Compound & Symmetry & Case & Theory & Volume [Å³/atom] \\
\hline
ordered MoS$_{1.5}$Te$_{0.5}$ & No. 156 & - & LDA & 18.5 \\
TiWN$_{2}$ (titanium tungsten nitride) & No. 187 & P$\bar{6}$m2-ordered, unlike-pair fraction 8% & PET-MAD-S 1.6 (machine-learned potential) & 9.9 \\